Calculations on MgTe (F-43m) with r2SCAN+rVV10 yield an energy of the rocksalt phase relative to this phase of 36 meV atom⁻¹.
Calculations on Sn2MgSb2 (#164) (NSP calculation) with r2SCAN+rVV10 yield an average volume per atom of 29 Å^3/atom.
Calculations on Ti3CrSe6S2 (#12) with r2SCAN+rVV10 (remark: the magnetic order is undecided) yield a magnetization M of 0.0 Bohr magnetons per atom.
With r2SCAN+rVV10, we obtain for Sc2GeS5 (#12) an average volume per atom of 22 Å^3/atom.
With r2SCAN+U with spin-orbit coupling, we obtain for MnSbO4B (#62) an angle of spin canting of 0.19 deg and a weak FM moment per magnetic site of 0.016 μB.
With DFT-r2SCAN, we obtain for α-LiAlO2 (R-3m) a K_0 of 156 GPa.
Calculations on BaCo8RuSi4 (I4/mcm) with DFT-r2SCAN yield a modulus of rigidity (G) of 62 GPa and a tensile modulus of 166 GPa.
Calculations on Ta3O4N (#176) with PET-MAD, harmonic, on a structure that the potential relaxed and DFT didn't yield a lowest Γ-point optical phonon frequency from a machine-learned potential (negative if imaginary) of 30 cm⁻¹, an ω_max(Γ) (MLIP, no LO-TO splitting) of 958 cm⁻¹, a lowest phonon frequency at cell-doubling wavevectors from a machine-learning potential (negative if imaginary) of 18 cm⁻¹, a wavenumber of the largest imaginary mode from a machine-learned force field (written as negative, 0 if absent) of 0 cm⁻¹, a maximum phonon frequency (machine-learning potential) of 958 cm⁻¹ and a first moment of the normalised phonon DOS from a machine-learned potential of 374 cm⁻¹.